Relaxed structures from a DFT study of the reaction Ge-O + CH3OH → Ge-OCH3 + H-O of one molecule with one Ge-O bond in amorphous GeO2

They can include metastable forms, forms that only their symmetry keeps from distorting, and reference structures, such as a clean host or a free molecule. Many lattices were held, and may come from another functional. Learned potentials proposed many of the starting structures, and made any amorphous part.

A cell of the film after the reaction (1 C, 36 Ge, 4 H and 73 O atoms), relaxed in r2SCAN+rVV10:
114
Lattice="11.8712 0.3366 -0.1429 0.3368 11.5012 -0.1644 -0.1429 -0.1642 11.8324" pbc="T T T"
O 8.311 4.473 -0.159
O 2.287 9.7 -0.113
Ge 3.183 8.22 0.133
O 5.572 3.601 0.169
O 10.485 2.738 0.334
O 3.204 2.264 0.454
O 7.354 9.756 0.511
Ge 8.997 5.873 0.688
O 4.805 8.561 0.701
O 7.767 1.888 0.935
Ge 11.978 11.301 0.941
O 1.074 3.609 1.258
O 1.044 0.628 1.396
O 2.442 7.234 1.358
Ge 6.44 2.903 1.478
Ge 11.248 3.813 1.517
O 7.677 6.679 1.511
Ge 1.939 2.096 1.648
O 10.142 0.337 1.805
O 10.281 5.252 1.756
O 4.826 5.804 1.88
O 9.424 8.868 2.131
O 0.316 9.546 2.127
Ge 8.653 1.076 2.218
Ge 7.881 9.691 2.181
O 5.419 1.899 2.481
O 7.112 4.16 2.52
Ge 6.484 5.784 2.497
Ge 3.467 6.643 2.652
O 8.007 11.337 2.745
O 11.584 2.967 3.04
Ge 10.93 9.163 2.99
O 2.653 1.942 3.235
O 11.445 7.515 3.326
O 6.686 9.151 3.311
O 8.918 2.303 3.454
O 4.147 8.008 3.523
O 2.218 5.804 3.585
Ge 4.274 2.353 3.736
O 4.412 4.09 4.079
O 6.536 6.467 4.111
Ge 5.743 8.044 4.242
Ge 10.413 2.72 4.287
H 7.668 3.191 4.423
Ge 1.003 6.787 4.391
O 10.536 10.069 4.465
O 1.707 8.367 4.771
O 10.038 4.28 5.025
H 8.039 10.607 5.02
H 6.317 11.006 5.013
O 7.308 3.61 5.25
O 4.649 1.619 5.278
O 7.307 1.091 5.44
O 10.915 1.595 5.524
C 7.274 11.222 5.493
Ge 4.117 4.488 5.784
O 0.404 5.966 5.818
O 3.97 6.24 5.767
O 5.555 8.519 5.924
Ge 6.106 2.222 6.183
O 2.494 3.966 6.204
Ge 8.742 4.2 6.195
Ge 10.424 9.806 6.204
O 2.261 10.761 6.323
Ge 1.74 9.097 6.35
O 9.291 8.489 6.555
H 7.214 10.984 6.558
O 5.321 3.76 6.806
O 8.357 5.751 6.838
Ge 4.422 7.524 6.863
O 11.984 9.347 6.862
Ge 1.264 4.946 6.952
O 9.859 11.278 7.009
Ge 10.084 1.443 7.088
O 8.968 2.829 7.287
O 2.98 8.376 7.398
O 2.033 1.647 7.704
O 0.133 3.81 7.659
Ge 9.076 7.142 7.658
O 6.364 1.504 7.785
Ge 2.435 -0.027 8.013
O 2.011 5.962 8.174
O 5.242 6.729 8.17
O 4.414 11 8.297
O 11.199 1.621 8.43
O 10.571 6.726 8.477
Ge 0.689 2.391 8.555
O 7.956 7.465 8.953
Ge 6.946 2.032 9.321
O 1.776 11.049 9.26
O 6.47 3.726 9.441
Ge 6.294 7.274 9.448
O 0.723 8.354 9.496
Ge 1.581 6.811 9.632
O 3.899 1.826 9.723
O 8.63 1.988 9.871
O 10.332 4.271 9.878
Ge 4.662 0.273 9.953
O 5.867 8.884 9.954
Ge 10.697 5.98 10.073
O 1.231 2.839 10.167
O 6.341 0.668 10.26
Ge 1.102 9.849 10.325
O 3.638 4.439 10.383
O 3.098 7.193 10.432
Ge 5.402 4.486 10.597
O 0.518 5.818 10.632
Ge 2.902 2.859 10.716
O 6.032 6.121 10.756
Ge 9.323 3.22 10.876
O 11.577 10.817 11.056
O 9.666 6.708 11.317
O 4.66 10.905 11.283
Ge 5.651 9.488 11.589

A cell of the film with the gas or its products, at a minimum along the reaction's path (1 C, 36 Ge, 4 H and 73 O atoms), relaxed in r2SCAN+rVV10:
114
Lattice="11.9924 -0.0531 -0.4534 -0.0619 13.0124 -0.0189 -0.4539 0.0146 11.75" pbc="T T T"
O 10.269 3.031 -0.356
Ge 10.573 12.872 -0.368
O 6.239 6.736 0.117
Ge 1.12 11.579 0.088
O 6.179 2.543 0.344
Ge 11.823 3.368 0.395
O 11.787 0.889 0.549
O 4.851 0.069 0.567
O 11.725 5.146 0.605
O 9.191 12.755 0.695
O 8.824 5.635 0.943
O 4.527 10.254 0.882
Ge 8.466 11.165 0.896
Ge 5.271 11.708 1.502
Ge 10.446 5.816 1.612
O 4.193 4.328 1.725
Ge 5.573 3.201 1.837
O 9.65 10.201 1.754
O 6.969 11.351 1.768
O 1.246 11.817 1.826
O 10.664 7.53 1.908
O 2.534 1.252 2.071
Ge 0.944 0.494 2.267
O 6.892 4.206 2.424
O -0.008 2.877 2.542
Ge 9.634 8.725 2.685
O 7.929 8.309 2.822
O 5.127 1.971 3.037
O 4.531 12.168 3.023
O 10.405 4.941 3.144
Ge 3.857 0.763 3.161
Ge 3.719 4.848 3.335
Ge 11.14 3.38 3.531
O 3.113 6.488 3.509
O 0.381 0.559 3.924
O 2.577 3.645 3.905
O 5.339 8.162 3.869
Ge 6.769 4.691 4.116
O 9.872 2.333 4.16
O 10.336 9.079 4.245
Ge 7.022 7.876 4.269
O 5.059 4.801 4.478
O 7.517 6.209 4.58
Ge 3.91 7.531 4.693
O 1.467 11.181 4.683
O 3.121 0.622 4.768
O 7.409 3.351 4.992
Ge 1.48 12.89 5.048
O 2.661 8.679 5.121
O 0.21 3.458 5.38
Ge 1.925 3.71 5.522
Ge 9.013 2.968 5.559
O 7.469 8.897 5.633
Ge 11.085 8.396 5.657
O -0.044 6.932 5.88
Ge 1.831 9.998 5.915
O 9.912 4.386 6.141
O 2.243 5.309 6.158
O 4.532 6.818 6.191
O 1.002 0.285 6.682
O 2.606 2.617 6.679
O 0.318 9.554 6.689
O 8.617 1.953 6.925
O 9.907 8.097 6.916
Ge 1.104 6.291 7.047
O 2.672 10.928 7.127
Ge 8.202 8.43 7.155
O 5.929 1.529 7.285
O 7.104 4.301 7.456
Ge 2.004 1.314 7.688
Ge 10.62 4.584 7.74
Ge 3.954 7.422 7.726
O 4.617 9.04 7.723
O 7.267 7.078 7.784
O 5.36 11.722 7.775
Ge 7.209 2.574 7.871
H 4.591 4.439 7.943
O 2.183 7.429 7.865
O 0.237 5.316 8.219
Ge 4.047 10.621 8.162
Ge 5.134 0.361 8.308
O 3.39 0.483 8.346
O 8.075 9.623 8.438
H 3.647 3.057 8.503
Ge 7.793 5.557 8.455
O 10.71 3.087 8.637
O 9.535 5.628 8.647
C 4.293 3.858 8.82
O 1.128 1.93 9.06
O 4.686 6.627 9.118
O 5.444 3.234 9.417
O 7.893 2.518 9.492
H 3.771 4.473 9.551
Ge 9.604 2.369 9.782
O 3.606 10.891 9.832
O 9.981 0.659 9.861
H 5.955 3.889 9.938
O 5.703 0.519 9.962
O 7.185 5.3 10.086
Ge 7.552 9.263 10.073
O 5.816 9.058 10.225
Ge 4.914 7.584 10.584
Ge 1.585 1.704 10.751
O 8.309 7.841 10.818
O 3.264 2.169 10.907
O 3.32 8.163 10.989
O 7.904 10.714 10.96
O 10.942 11.38 11.015
O 1.366 12.985 10.996
Ge 4.791 1.369 11.185
Ge 3.144 9.899 11.199
Ge 7.473 6.403 11.431
O 1.421 10.101 11.394
O 0.762 3.009 11.618

A cell of the film with the gas or its products, at a minimum along the reaction's path (1 C, 36 Ge, 4 H and 73 O atoms), relaxed in r2SCAN+rVV10:
114
Lattice="11.9924 -0.0531 -0.4534 -0.0619 13.0124 -0.0189 -0.4539 0.0146 11.75" pbc="T T T"
Ge 8.002 6.333 -0.283
Ge 10.552 12.803 -0.318
Ge 1.124 11.551 0.086
O 6.344 6.688 0.232
O 6.126 2.533 0.326
Ge 11.822 3.379 0.337
O 11.801 0.853 0.509
O 4.78 12.957 0.547
O 11.749 5.151 0.581
O 9.218 12.722 0.813
O 8.899 5.646 1.025
O 4.455 10.215 1.017
Ge 8.492 11.13 1.013
Ge 5.262 11.644 1.595
O 4.213 4.373 1.736
Ge 10.527 5.836 1.657
Ge 5.572 3.231 1.822
O 6.964 11.3 1.84
O 1.29 11.818 1.817
O 9.685 10.2 1.893
O 2.551 1.25 2.047
O 10.737 7.542 2.005
Ge 0.958 0.493 2.24
O 6.908 4.201 2.432
O 0.032 2.844 2.462
Ge 9.694 8.711 2.81
O 7.989 8.292 2.915
O 5.14 1.975 3.003
O 4.548 12.2 3.095
Ge 3.856 0.792 3.171
O 10.569 4.938 3.178
Ge 3.732 4.872 3.355
Ge 11.2 3.316 3.469
O 3.215 6.537 3.487
O 0.378 0.529 3.892
O 2.597 3.632 3.86
O 5.368 8.24 3.895
O 9.848 2.299 3.972
Ge 6.761 4.678 4.124
Ge 7.028 7.878 4.331
O 10.377 9.072 4.375
O 5.054 4.709 4.524
O 7.487 6.192 4.614
Ge 3.938 7.59 4.716
O 1.51 11.193 4.743
O 3.096 0.701 4.768
O 7.42 3.341 5.006
Ge 1.478 12.91 5.044
O 2.617 8.659 5.129
O 0.253 3.203 5.318
Ge 9.052 2.883 5.417
Ge 1.919 3.694 5.472
O 7.478 8.864 5.714
O 2.053 5.392 5.85
Ge 11.095 8.464 5.842
Ge 1.887 10.007 5.973
O 9.982 4.238 6.06
O -0.168 6.933 6.147
O 4.622 6.877 6.167
O 1.023 0.352 6.669
O 8.652 1.798 6.739
O 2.647 2.74 6.73
O 0.393 9.584 6.796
H 4.723 4.699 7.036
Ge 1.12 6.204 7.086
O 9.914 8.318 7.122
O 2.815 10.893 7.147
O 5.903 1.512 7.318
Ge 8.172 8.413 7.258
O 7.042 4.203 7.522
Ge 2.041 1.379 7.663
Ge 7.322 2.453 7.713
Ge 10.675 4.409 7.671
O 4.075 4.972 7.712
O 7.327 6.962 7.784
Ge 4.055 7.112 7.831
O 4.579 8.845 7.904
O 5.393 11.64 7.929
O 2.269 7.198 7.966
O 0.338 5.023 8.141
Ge 5.124 0.303 8.332
O 3.395 0.493 8.309
Ge 4.103 10.463 8.259
H 4.083 3.086 8.53
Ge 7.847 5.45 8.49
O 9.605 5.508 8.524
O 7.889 9.599 8.52
O 10.641 2.906 8.563
C 4.124 4.115 8.878
O 1.137 1.942 9.037
O 4.877 6.63 9.327
O 7.861 2.409 9.384
H 3.236 4.34 9.468
H 5.023 4.297 9.469
Ge 9.557 2.283 9.784
O 9.88 0.569 9.914
O 3.608 10.819 9.908
O 5.689 0.679 9.951
O 7.369 5.202 10.153
Ge 7.54 9.255 10.197
O 5.819 9.118 10.512
Ge 1.565 1.672 10.72
Ge 4.966 7.592 10.773
O 8.338 7.808 10.831
O 3.252 2.124 10.889
O 1.349 12.952 10.96
O 8.002 10.688 11.069
O 10.941 11.327 11.05
O 3.343 8.102 11.163
Ge 4.736 1.294 11.267
O 9.806 3.053 11.345
Ge 3.141 9.843 11.288
O 1.413 10.059 11.42
O 0.75 2.998 11.561

A cell of the film with the gas or its products, at a minimum along the reaction's path (1 C, 36 Ge, 4 H and 73 O atoms), relaxed in r2SCAN+rVV10:
114
Lattice="11.9924 -0.0531 -0.4534 -0.0619 13.0124 -0.0189 -0.4539 0.0146 11.75" pbc="T T T"
Ge 7.711 5.878 -0.195
O 8.253 4.233 -0.025
O 5.988 6.312 0.048
O 8.965 12.534 0.047
Ge 1.146 11.558 0.069
Ge 11.722 3.566 0.242
O 6.032 2.388 0.397
O 11.38 5.31 0.435
O 4.552 12.827 0.37
O 11.573 0.792 0.624
Ge 8.446 11.023 0.785
O 4.479 10.128 1.02
O 8.617 6.428 1.235
Ge 5.205 11.645 1.494
Ge 10.289 6.076 1.627
O 6.937 11.453 1.558
O 4.023 4.342 1.692
Ge 5.438 3.254 1.789
O 1.254 11.795 1.81
O 9.676 10.51 1.93
O 2.47 1.252 2.039
O 10.729 7.736 2.089
Ge 0.877 0.461 2.212
O 6.726 4.368 2.224
O 0.005 3.042 2.354
Ge 9.613 8.946 2.734
O 7.862 8.689 2.846
O 5.036 2.046 3.027
O 4.552 12.252 3.003
O 10.428 5.081 3.085
Ge 3.794 0.812 3.156
Ge 3.659 4.94 3.31
Ge 11.191 3.517 3.366
O 3.025 6.572 3.482
O 0.35 0.611 3.875
O 9.905 2.425 3.859
Ge 6.743 4.861 3.919
O 5.253 8.264 3.853
O 2.591 3.711 3.963
Ge 6.961 8.043 4.204
O 5.057 4.966 4.38
O 7.522 6.366 4.351
O 10.189 9.296 4.351
O 7.416 3.445 4.647
Ge 3.824 7.621 4.667
O 3.077 0.683 4.767
O 1.411 11.257 4.781
Ge 1.419 12.978 5.046
O 2.6 8.792 5.119
Ge 9.002 3.035 5.221
O 0.188 3.487 5.277
Ge 1.884 3.797 5.553
Ge 10.966 8.502 5.673
O 7.36 8.958 5.66
O -0.154 7.065 5.77
O 9.793 4.46 5.933
Ge 1.748 10.047 5.999
O 2.089 5.419 6.164
O 4.377 6.856 6.16
O 8.645 1.812 6.435
O 0.967 0.458 6.66
O 2.606 2.81 6.792
O 0.216 9.623 6.75
O 9.803 8.053 6.914
Ge 0.922 6.413 6.99
Ge 8.075 8.316 7.122
O 5.929 1.432 7.219
O 7.04 4.065 7.174
O 2.6 10.904 7.264
O 7.131 6.859 7.417
Ge 7.368 2.367 7.512
Ge 10.449 4.594 7.557
Ge 1.99 1.437 7.695
Ge 3.764 7.438 7.689
O 1.994 7.572 7.788
O 4.569 8.994 7.778
O 5.306 11.701 7.861
O 10.692 2.988 8.213
Ge 7.536 5.382 8.23
O -0.026 5.498 8.153
Ge 4.013 10.571 8.242
Ge 5.079 0.361 8.301
O 3.345 0.527 8.312
O 7.904 9.33 8.546
H 4.897 4.16 8.58
O 9.245 5.319 8.623
O 1.068 1.975 9.064
O 4.311 6.518 9.074
O 8.015 2.341 9.159
Ge 9.752 2.257 9.485
C 5.417 4.093 9.536
O 6.467 5.086 9.621
O 10.204 0.58 9.66
H 5.852 3.103 9.679
O 5.64 0.743 9.92
O 3.695 10.792 9.947
Ge 7.431 8.73 10.126
H 4.718 4.302 10.344
O 7.921 7.043 10.315
O 5.691 8.779 10.34
Ge 4.727 7.321 10.597
Ge 1.509 1.774 10.751
O 3.211 2.191 10.845
H 7.612 3.65 10.989
O 10.989 11.304 10.95
O 1.317 0.055 11.06
O 9.916 2.963 11.073
O 3.213 8.034 11.118
Ge 4.619 1.24 11.246
Ge 10.133 12.809 11.21
Ge 3.168 9.778 11.285
O 8.091 9.767 11.342
O 1.452 10.091 11.376
O 0.723 3.114 11.588

A cell of the film after the reaction (1 C, 36 Ge, 4 H and 73 O atoms), relaxed in r2SCAN+rVV10:
114
Lattice="11.9924 -0.0531 -0.4534 -0.0619 13.0124 -0.0189 -0.4539 0.0146 11.75" pbc="T T T"
Ge 10.729 12.865 -0.415
H 8.842 3.926 -0.197
Ge 7.826 5.996 -0.115
O 6.091 6.327 0.123
Ge 1.258 11.573 0.183
O 9.113 12.709 0.209
O 6.057 2.456 0.421
Ge 11.791 3.501 0.378
O 4.615 12.901 0.447
O 11.478 5.257 0.497
O 11.737 0.869 0.727
Ge 8.451 11.174 0.761
O 4.645 10.208 1.147
O 8.729 6.066 1.403
Ge 5.302 11.762 1.59
Ge 10.454 6.038 1.722
O 9.713 10.419 1.717
O 7.044 11.644 1.687
Ge 5.483 3.305 1.822
O 4.071 4.397 1.777
O 1.379 11.847 1.916
O 10.753 7.753 1.989
O 2.595 1.324 2.143
O 6.835 4.361 2.202
Ge 1.022 0.512 2.321
O 0.167 3.064 2.494
Ge 9.622 8.94 2.649
O 7.87 8.686 2.75
O 5.149 2.138 3.114
O 4.654 12.348 3.109
O 10.717 5.159 3.23
Ge 3.912 0.908 3.275
Ge 3.75 4.995 3.405
Ge 11.359 3.539 3.512
O 3.054 6.593 3.61
O 10.009 2.506 3.938
Ge 6.888 4.919 3.878
O 5.311 8.241 3.922
O 0.47 0.644 3.975
O 2.75 3.758 4.14
Ge 7.035 8.07 4.178
O 7.685 6.421 4.284
O 10.205 9.315 4.252
O 5.217 5.101 4.373
O 7.54 3.535 4.679
Ge 3.889 7.639 4.777
O 1.664 11.333 4.847
O 3.195 0.807 4.884
Ge 1.623 0.026 5.158
O 2.704 8.864 5.167
Ge 9.092 3.088 5.309
O 0.334 3.433 5.42
Ge 11 8.58 5.604
O 7.473 9.026 5.592
Ge 2.008 3.839 5.714
O -0.129 7.127 5.747
O 9.903 4.473 6.064
Ge 1.834 10.089 6.07
O 4.356 6.832 6.282
O 2.08 5.455 6.352
O 8.746 1.824 6.478
O 0.208 9.757 6.642
O 1.063 0.506 6.736
O 2.746 2.859 6.949
O 9.874 8.168 6.886
Ge 0.87 6.498 7.044
Ge 8.135 8.345 7.068
O 7.224 6.852 7.21
O 6.039 1.343 7.256
O 7.121 3.983 7.255
O 2.576 10.887 7.444
Ge 7.462 2.291 7.589
Ge 10.433 4.717 7.723
O 1.92 7.737 7.74
Ge 2.08 1.468 7.786
Ge 3.68 7.465 7.774
O 4.551 8.988 7.798
O 5.331 11.665 7.968
Ge 7.488 5.426 8.172
O -0.076 5.682 8.271
Ge 5.146 0.339 8.37
O 3.413 0.529 8.401
Ge 4.029 10.547 8.364
O 10.716 3.191 8.532
O 7.908 9.308 8.51
H 4.806 4.148 8.586
O 9.173 5.497 8.67
O 1.085 1.967 9.116
O 8.065 2.163 9.232
O 3.914 6.564 9.254
O 6.213 5.488 9.386
C 5.389 4.293 9.499
Ge 9.75 2.317 9.687
H 6.025 3.437 9.73
O 10.417 0.707 9.818
O 5.694 0.784 9.975
Ge 7.404 8.851 10.125
O 3.762 10.742 10.08
O 5.67 8.669 10.224
H 4.712 4.448 10.338
O 8.098 7.32 10.648
Ge 4.723 7.257 10.672
Ge 1.543 1.764 10.793
O 3.234 2.23 10.88
O 7.702 4.41 11.044
O 1.434 0.047 11.137
O 7.736 10.275 11.057
O 11.091 11.353 11.072
Ge 4.657 1.298 11.277
O 9.844 2.956 11.347
O 3.35 8.026 11.459
Ge 3.281 9.77 11.467
O 0.712 3.089 11.611
O 1.56 10.086 11.561

A cell of the film after the gas was taken out (36 Ge and 72 O atoms), relaxed in r2SCAN+rVV10:
108
Lattice="11.9924 -0.0531 -0.4534 -0.0619 13.0124 -0.0189 -0.4539 0.0146 11.75" pbc="T T T"
O 10.25 3.042 -0.393
Ge 10.589 12.852 -0.362
Ge 7.922 6.299 -0.305
O 6.219 6.59 0.127
Ge 1.159 11.586 0.084
O 6.122 2.539 0.318
Ge 11.812 3.401 0.347
O 4.732 12.968 0.482
O 11.779 0.893 0.554
O 11.702 5.175 0.555
O 9.183 12.734 0.663
Ge 8.436 11.162 0.915
O 8.831 5.618 0.999
O 4.557 10.197 0.97
Ge 10.463 5.838 1.62
Ge 5.257 11.688 1.552
O 4.171 4.371 1.713
Ge 5.56 3.258 1.797
O 9.637 10.209 1.761
O 6.969 11.429 1.824
O 1.298 11.85 1.818
O 10.654 7.551 1.94
O 2.562 1.293 2.054
Ge 0.974 0.524 2.246
O 6.892 4.248 2.371
O 0.077 2.907 2.481
Ge 9.61 8.739 2.705
O 7.895 8.361 2.846
O 5.156 2.01 2.996
O 4.522 12.225 3.049
Ge 3.87 0.833 3.173
O 10.536 4.963 3.154
Ge 3.729 4.894 3.333
Ge 11.25 3.381 3.491
O 3.11 6.527 3.509
O 0.418 0.579 3.905
O 2.647 3.653 3.938
O 5.322 8.18 3.912
O 9.93 2.334 4.013
Ge 6.792 4.722 4.068
Ge 7.008 7.892 4.295
O 10.282 9.111 4.273
O 5.092 4.86 4.448
O 7.552 6.227 4.553
Ge 3.888 7.549 4.727
O 1.571 11.251 4.741
O 3.143 0.747 4.786
O 7.447 3.366 4.918
Ge 1.52 12.966 5.058
O 2.644 8.706 5.157
Ge 9.068 2.945 5.407
O 0.296 3.348 5.357
Ge 1.986 3.748 5.553
Ge 11.04 8.463 5.697
O 7.438 8.877 5.687
O -0.122 6.983 5.933
O 2.166 5.412 6.049
Ge 1.84 10.034 5.966
O 9.959 4.328 6.057
O 4.495 6.81 6.216
O 1.049 0.437 6.665
O 8.666 1.853 6.721
O 0.286 9.632 6.678
O 2.712 2.81 6.824
Ge 1.055 6.314 7.048
O 9.885 8.183 6.981
Ge 8.159 8.392 7.211
O 2.667 10.897 7.238
O 5.912 1.551 7.282
O 7.051 4.222 7.452
Ge 2.062 1.433 7.697
Ge 7.325 2.491 7.694
Ge 10.61 4.532 7.68
O 7.232 7.011 7.795
Ge 3.913 7.374 7.763
O 4.605 8.988 7.793
O 5.363 11.719 7.849
O 2.136 7.434 7.883
O 0.235 5.244 8.172
Ge 4.07 10.583 8.235
Ge 5.125 0.379 8.312
O 3.387 0.492 8.326
Ge 7.757 5.477 8.453
O 9.511 5.593 8.535
O 7.99 9.566 8.505
O 10.644 3.03 8.572
O 1.1 1.961 9.043
O 4.576 6.489 9.139
O 7.874 2.427 9.363
Ge 9.572 2.338 9.766
O 9.981 0.638 9.868
O 5.7 0.721 9.931
O 3.689 10.851 9.922
O 7.256 5.21 10.103
Ge 7.487 9.181 10.138
O 5.764 8.908 10.265
Ge 4.86 7.431 10.613
Ge 1.568 1.727 10.72
O 3.258 2.183 10.828
O 8.284 7.792 10.89
O 7.77 10.66 11.009
O 10.977 11.369 11.027
O 1.359 13.009 10.983
O 3.306 8.096 11.068
Ge 4.722 1.329 11.235
Ge 3.193 9.839 11.267
O 1.471 10.105 11.421
O 0.746 3.031 11.579
